Computed values

Compound, System, Functional, Remark, Result
otherwise H-terminated Si(110), "band of the wag of NH2 bonded to Si (mixed with the motion of the slab's own bonds; one mode per cell) at the reacting site after the step NH3(g) → NH2* + H* (at two bonded surface atoms (bare Si and bare Si)), 1.3 nm² cell", rev-vdW-DF2, not checked against measurements; the product may have lower forms, "infrared intensity (per cell, field normal to the surface) 69 km/mol"
hydroxylated α-Al2O3(0001) with a bridging OH density of 15.3 nm⁻², "band of the O-H stretch of hydrogen-bonded OH bonded to two Al (the highest in wavenumber of 4 such; one mode per cell) at the reacting site before the step O-H* + O-MoF5* → (O)2MoF4* + HF (earlier: MoF6 binds at O-H and loses F as HF), 1.4 nm² cell", DFT (PBEsol), not checked against measurements, "infrared intensity (per cell, field normal to the surface) 85 km/mol"
β-phase Si3N4 (0001) surface with areal densities of 6.0 OH/nm² and 6.0 NH/nm², "band of the bend of NH bonded to two Si (mixed with the antisymmetric Si-N stretch of NH bonded to two Si; the higher in wavenumber of 2 such; 9 modes per cell), 1.5 nm² cell", DFT (PBEsol), not checked against measurements, "infrared intensity (per cell, field normal to the surface) 210 km/mol"
"bare α-quartz SiO2(0001), closed by siloxane bridges", "band of the scissor of CH2 bonded to C and N (mixed with the antisymmetric deformation of CH3 bonded to C; the higher in wavenumber of 2 such; one mode per cell) at the reacting site after the step Hf(NEtMe)4 → Hf(NEtMe)3* + NEtMe*, 1.4 nm² cell", r2SCAN+rVV10, not checked against measurements; the product may have lower forms, "infrared intensity (per cell, field normal to the surface) 0.6 km/mol"
hydroxylated bixbyite In2O3(111) surface with 3.4 bridging OH/nm², "band of the In-O stretch of OH bonded to Hf and In (mixed with the skeletal bend at Hf bonded to three Cl and two O; skeletal bend at OH bonded to three In; one mode per cell) at the reacting site after the step O-H* + HfCl4 → O-HfCl3* + HCl, 1.8 nm² cell", r2SCAN+rVV10, "not checked against measurements; the product may have lower forms; less sure, as it couples to atoms that were held", "infrared intensity (per cell, field normal to the surface) 2.9 km/mol"
clean GaN(0001)-2×2 with Ga adatoms, "band of the Ga-O stretch of OH bonded to Ga (one mode per cell) at the reacting site after the step H2O(g) → OH* + H* (at an adatom and the nearest rest atom (bare Ga and bare Ga)), 1.0 nm² cell", DFT (PBEsol), not checked against measurements; the product may have lower forms, "infrared intensity (per cell, field normal to the surface) 8.5 km/mol"
H/Ge(001)-(2×1), "band of the symmetric Ge-H stretch of GeH2 bonded to two Ge (2 modes per cell) at the reacting site before the step H* + H* → H2(g) (with both atoms from the first of two neighbouring top atoms that aren't dimerised (GeH-H and GeH-H); each site atom also has an outer H), 2.6 nm² cell", DFT (PBEsol), "not checked against measurements; rough, from few k-points", "infrared intensity (per cell, summed over both in-plane directions) 380 km/mol"
clean monoclinic HfO2(-111) surface, "band of the antisymmetric C-H stretch of CH3 bonded to N (the higher in wavenumber of 2 such; one mode per cell) at the reacting site after the step SiMe3(NMe2) → SiMe3* + NMe2*, 1.3 nm² cell", DFT (PBEsol), not checked against measurements; the product may have lower forms, "infrared intensity (per cell, field normal to the surface) 1.5 km/mol"
amorphous InGaZnO4 slab bearing 6.9 OH per square nanometer of surface, "band of the torsion of OH bonded to Ga (mixed with the bend of OH bonded to two Zn; 2 modes per cell), 1.2 nm² cell", rev-vdW-DF2, "not checked against measurements; one small patch, and a learned potential made the glass", "infrared intensity (per cell, field normal to the surface) 2.3 km/mol"
"hydroxylated MgO(111), with 13.1 bridging OH per nm²", "band of the bend of OH bonded to Hf and three Mg (the higher in wavenumber of 2 such; one mode per cell) at the reacting site after the step O-H* + HfCl4 → O-HfCl3* + HCl, 0.9 nm² cell", rev-vdW-DF2, not checked against measurements; the product may have lower forms, "infrared intensity (per cell, field normal to the surface) 94 km/mol"
AlN(10-10) fully covered with Al–NH2 and N–H groups (one adsorbate per top-layer Al or N), "band of the N-H stretch of hydrogen-bonded NH bonded to three Al (one mode per cell) at the reacting site after the step N-H* + SiMe3(NMe2) → N-SiMe3* + HNMe2, 0.9 nm² cell", r2SCAN+rVV10, not checked against measurements; the product may have lower forms, "infrared intensity (per cell, field normal to the surface) 24 km/mol"